| Formula | Space group | Case | Method | Remark | Result |
|---|---|---|---|---|---|
| BaLaNO | No. 160 | (11-20)-oriented surface, film thickness 5.7 Å | r2SCAN meta-GGA | - | surface energy γ 1.14 J m⁻² |
| Nb5Mn4Ru | No. 123 | - | GGA-PBEsol | - | min. optical phonon freq. at Γ (imag. as negative) 52.64 cm^-1 |
| PdPtCo2Ge2 | No. 99 | neutral cobalt antisite on the palladium site (Co_Pd), 24 atoms per supercell, pure elements as reference | GGA-PBEsol | - | ΔE_f 1.00 eV |
| Sc3GaO | No. 221 | nitrogen on the oxygen site (N_O), site fraction 1/7 | SevenNet-0 (machine-learned potential) | - | substitution energy 1.83 eV |
| RuPd2Ni3GeSi2 | No. 38 | - | OFR2 | - | DOS near E_F (about ±0.4 eV) 0.501 states/eV per atom; excess enthalpy over a mechanical mixture of P-62m Pd3Ni3GeSi2 and P-62m Ru3Ni3GeSi2 29.14 meV/atom |
| HfPtGe | No. 62 | (001)-oriented surface, film thickness 15.3 Å | r²SCAN+rVV10 | - | surface energy γ 2.44 J m⁻² |
| TaMoReSe6 | - | Br substituting for Se (next to 1 Mo and 2 Re) in a sheet, 1 in 18 | r²SCAN+D3(BJ) | doubtful | E_vac − E_VBM 4.49 eV |
| La3Cu | P4/mmm | (110) surface, 5.1 Å film | HSE06 hybrid DFT | - | DOS near E_F (about ±0.2 eV) 1.048 states/eV per atom |
| TaMnPt2 | No. 139 | - | PET-OMat-S (machine-learned potential) | without LO-TO splitting | highest Γ-point phonon frequency 214 cm^-1 |
| FrLiMgTe2 | I-4m2 | neutral Li vacancy, 25-atom cell | MS1 | - | net spin magnetisation per cell 0.998 μ_B; largest local spin magnetic moment μ_spin 0.097 μ_B |
| SrAgVTe3 | No. 11 | (010)-oriented surface, film thickness 4.2 Å | r2SCAN meta-GGA | - | magnetic moment 0.33 μB/atom |
| rocksalt tin(II) telluride | - | molybdenum on the tin site (Mo_Sn), site fraction 1/16 | r²SCAN+rVV10 | - | calculated energy gap between occupied and unoccupied states 0.000 eV |